1L-phosphorene/1L-PtSe₂
functional: HSE06 with r2SCAN's spin-orbit shift
computed E_g(PtSe₂): 1.741 eV
computed E_g(phosphorene): 1.554 eV

1L-W₀.₂₅Mo₀.₇₅S₂/1L-PtSeTe
functional: HSE06 with r2SCAN's spin-orbit shift
computed E_g(PtSeTe): 1.131 eV
computed E_g(W0.25Mo0.75S2): 2.064 eV

1L-PtSeS/1L-GaSe
functional: HSE06 with r2SCAN's spin-orbit shift
computed E_g(GaSe): 2.983 eV
computed E_g(PtSeS): 2.111 eV

1L-MoS₂/1L-WSi₂N₄
functional: HSE06 with r2SCAN's spin-orbit shift
computed E_g(WSi₂N₄): 2.730 eV
computed E_g(MoS₂): 2.074 eV

1L-Cu₂WS₄/1L-GaS
functional: HSE06 with r2SCAN's spin-orbit shift
computed E_g(GaS): 3.297 eV
computed E_g(Cu₂WS₄): 2.485 eV

1L-HfSe₂/1L-W₀.₅Mo₀.₅Te₂
functional: HSE06 with r2SCAN's spin-orbit shift
computed E_g(W0.5Mo0.5Te2): 1.286 eV
computed E_g(HfSe₂): 1.132 eV

1L-In2Se3-oct/1L-MoO₃
functional: HSE06 with r2SCAN's spin-orbit shift
remark: unreliable, as it has next to no gap
computed E_g(MoO₃): 3.037 eV
computed E_g(In₂Se₃-oct): 1.504 eV

SiH on SnSe2
functional: HSE06 with r2SCAN's spin-orbit shift
remark: unreliable, as it has next to no gap
computed E_g(SnSe₂): 1.452 eV
computed E_g(SiH): 2.907 eV

1L-arsenene/1L-In2Se3-oct
functional: HSE06 with r2SCAN's spin-orbit shift
computed E_g(In₂Se₃-oct): 1.504 eV
computed E_g(arsenene): 2.117 eV

WSSe on GaTe
functional: HSE06 with r2SCAN's spin-orbit shift
computed E_g(GaTe): 2.105 eV
computed E_g(WSSe): 1.904 eV

TeO2 on phosphorene
functional: HSE06 with r2SCAN's spin-orbit shift
computed E_g(phosphorene): 1.554 eV
computed E_g(TeO₂): 3.665 eV

1L-PtSe₂/1L-InSe
functional: HSE06 with r2SCAN's spin-orbit shift
computed E_g(InSe): 2.388 eV
computed E_g(PtSe₂): 1.741 eV